[r2SCAN] Ge3Si7C2 (#156), point defect V_Si^{0} (site 7 of 7), 48-atom cell: mean outward NN displacement Δr around the defect = 0.177 Å, max. displacement of host atoms = 0.469 Å
[HSE06] NaHf2VF11 (C2/m), neutral F vacancy (site 5 of 5), 30-atom cell: mean outward NN displacement Δr around the defect = -0.057 Å, max. displacement of host atoms = 0.275 Å
[PBEsol] Ba2SrPd4Sn3 (#115), point defect V_Ba^{0}, 30-atom cell: mean outward NN displacement Δr around the defect = -0.021 Å, max. displacement of host atoms = 0.591 Å
[HSE06] Ga4PAs2Sb (P-42m), neutral As-on-Sb antisite, 32-atom cell: mean outward NN displacement Δr around the defect = -0.124 Å, max. displacement of host atoms = 0.124 Å
[r2SCAN] ZrTi3C3N (#160), point defect V_Zr^{0}, 32-atom cell: mean outward NN displacement Δr around the defect = 0.080 Å, max. displacement of host atoms = 0.110 Å
[r2SCAN] Co6BGe2 (#189), point defect Co_Ge^{0}, 27-atom cell: mean outward NN displacement Δr around the defect = -0.026 Å, max. displacement of host atoms = 0.218 Å
[r2SCAN] TiSiC2 (P-4m2), neutral C vacancy (next to 2 Si and 2 Ti), 32-atom cell: mean outward NN displacement Δr around the defect = -0.048 Å, max. displacement of host atoms = 0.116 Å
[r2SCAN] Ti5Nb3C2N6 (#6), point defect V_Nb^{0} (next to 1 C and 5 N), 32-atom cell: mean outward NN displacement Δr around the defect = 0.049 Å, max. displacement of host atoms = 0.115 Å
[r2SCAN] Li7VN4 (lithium nitridovanadate) (#137), point defect v_Li^{0} (next to 5 Li, 4 N and 1 V), 48-atom cell: mean outward NN displacement Δr around the defect = -0.077 Å, max. displacement of host atoms = 0.422 Å
[r2SCAN] Ag2Al (#189), point defect Ag_Al^{0} (site 1 of 2), 27-atom cell: mean outward NN displacement Δr around the defect = 0.033 Å, max. displacement of host atoms = 0.070 Å
[r2SCAN] Mg5NiO6 (#12), point defect V_O^{0} (site 2 of 2), 36-atom cell: mean outward NN displacement Δr around the defect = -0.002 Å, max. displacement of host atoms = 0.216 Å
[r2SCAN] SnSi4C2Ge3 (#8), point defect Ge_C^{0}, 30-atom cell: mean outward NN displacement Δr around the defect = 0.342 Å, max. displacement of host atoms = 0.371 Å
[r2SCAN] HfTa4VC4 (P2/m), neutral C vacancy (next to 2 Hf, 3 Ta and 1 V), 30-atom cell: mean outward NN displacement Δr around the defect = 0.043 Å, max. displacement of host atoms = 0.154 Å
[r2SCAN] Zr2Ti2GeSi (#99), point defect Si_Ge^{0}, 24-atom cell: mean outward NN displacement Δr around the defect = -0.020 Å, max. displacement of host atoms = 0.022 Å
[r2SCAN] Zr4MoIn3 (P4/mmm), neutral Zr-on-Mo antisite, 32-atom cell: mean outward NN displacement Δr around the defect = 0.111 Å, max. displacement of host atoms = 0.141 Å
[r2SCAN] ZrTiN2 (#141), point defect Zr_Ti^{0}, 32-atom cell: mean outward NN displacement Δr around the defect = 0.051 Å, max. displacement of host atoms = 0.059 Å